{"formula": "orthorhombic In2K", "sg": "Imma", "xc": "SOGGA", "D(E) averaged from about 0.2 eV below to about 0.2 eV above E_F [states/eV per atom]": 0.596}
{"formula": "tetragonal AgCu2GaS4", "sg": "I-42m", "xc": "r²SCAN", "calculated E_g [eV]": 0.00}
{"formula": "NaInGeO4", "sg": "I-4", "xc": "SCAN+rVV10", "electron effective mass m* [m_0]": 0.40}
{"formula": "monoclinic Al3S4SbSe2", "sg": "Cm", "xc": "LDA", "ΔE_f [eV/atom]": -0.80}
{"formula": "trigonal AsAuGe", "sg": "P3m1", "xc": "r2SCAN+rVV10", "ΔE_f [eV/atom]": 0.11}
{"formula": "hexagonal BaGe2Sn3", "sg": "P6/mmm", "xc": "r²SCAN", "D(E) averaged from about 0.2 eV below to about 0.2 eV above E_F [states/eV per atom]": 0.434, "direction-averaged ω_p [eV]": 5.346, "ab-plane unscreened plasma frequency [eV]": 4.058, "intraband plasma energy for polarisation parallel to the c axis [eV]": 7.266, "orientation-averaged ρλ product [10⁻¹⁶ Ω m²]": 15.27, "resistivity–mean free path product in the basal plane [10⁻¹⁶ Ω m²]": 22.03}
{"formula": "rhombohedral LaSbScTe", "sg": "R3m", "xc": "MACE-MPA-0 (machine-learned potential)", "lowest zone-centre optic mode frequency (negative when imaginary) [cm^-1]": 101.9}
{"formula": "monoclinic F8SiSr2", "sg": "C2/m", "xc": "GGA-PBEsol", "remark": "without LO-TO splitting", "highest-frequency Γ mode without LO–TO splitting [cm^-1]": 796}
{"formula": "tetragonal magnesium indium telluride", "sg": "I4/m", "xc": "r²SCAN", "hole conductivity effective mass (directional harmonic mean) [m_0]": 0.564}
{"formula": "CaZnSi", "sg": "P4/nmm", "xc": "r²SCAN", "mass per unit volume [g/cc]": 3.628, "nearest-neighbor distance averaged over all atoms [Å]": 2.744, "lattice constant a [Å]": 4.203, "c-axis length [Å]": 6.921, "average Zn-site bond length (12 nearest neighbors) [Å]": 2.878}
{"formula": "orthorhombic CNNb2", "sg": "Pmmn", "xc": "LDA", "D(E) averaged from about 0.2 eV below to about 0.2 eV above E_F [states/eV per atom]": 0.413}
{"formula": "orthorhombic Pt5V", "sg": "Cmmm", "xc": "GGA-PBEsol", "average volume per atom [Å³ per atom]": 14.6}
{"formula": "In4NAs2P", "sg": "R3m", "xc": "MS-B86bl", "D(E) averaged from about 0.2 eV below to about 0.2 eV above E_F [states/eV per atom]": 0.098}
{"formula": "orthorhombic HfNTi2", "sg": "Cmmm", "xc": "MS2", "remark": "doubtful: it includes the strain energy of another functional's geometry", "ΔE_f [eV/atom]": -1.06}
{"formula": "rhombohedral ordered RbAu3Si0.5Ge0.5", "sg": "R3m", "xc": "r²SCAN", "average volume per atom [Å³ per atom]": 24.0}
{"formula": "tetragonal CdF4In2", "sg": "I4/mmm", "xc": "r2SCAN+rVV10", "stiffness matrix element C13 [GPa]": 23.87, "stiffness matrix element C33 [GPa]": 57.38, "stiffness matrix element C44 [GPa]": 23.10, "isotropic Poisson ratio (VRH)": 0.274}